DFT results

With PET-OMat-S (machine-learned potential), we obtain for AgSb$_{3}$ in Pm-3m (remark: doubtful: the cell and its end members may not have kept one structure) an energy of mixing from Ag and Sb in the Fm-3m structure of 48.36 meV/atom.